First-principles data

Task: estimate the r²SCAN result for LuTaO4 (space group Cmc2_1, No. 36) (+1% [001] uniaxial strain).
Answer: hole mass (harmonic mean over directions) 1.884 m_e, energy relative to the unstrained cell 0.761 meV/atom and uniaxial stress, positive in tension 2.266 GPa

Q: What does CHGNet 0.3.0 (machine-learned potential) give for CrNi5C2N2 (space group Cm) (at 1.5 GPa)?
A: The volume is 9 Å³ per atom.

Task: estimate the HSE result for BaTiP2 (space group R-3m, No. 166) (remark: without LO-TO splitting).
Answer: highest zone-center phonon 314 cm⁻¹

Task: estimate the r2SCAN+D3(BJ) result for C28H12F4N4O2S2 (space group P-1, No. 2) (pressure: 2 GPa).
Answer: lowest optical phonon at the zone centre (negative if imaginary) 59.61 cm⁻¹